Crystal, System, Theory, Remark, Result
Y substituting for Ta in amorphous Ni50Ta50, averaged over the different sites, DFT (r2SCAN), a learned potential made the glass, Y Bader charge 1.30 e; atoms-in-molecules (AIM) volume of Y 13.2 Å^3; atomic magnetic moment of Y 0 μ_B; distance from Y to its nearest neighbor 2.59 Å
extra Y atom in amorphous sp²-bonded BN, "net charge +1, mean of the cells", DFT (r2SCAN), the glass is a bond-switching model, Bader charge on the yttrium (Y) atom before migration 2.08 e; total magnetic moment in the initial state of migration 0.0 μ_B; minimum Y–neighbour separation at the beginning of the migration path 2.32 Å; glass strain energy at the initial minimum of the migration path 1.28 eV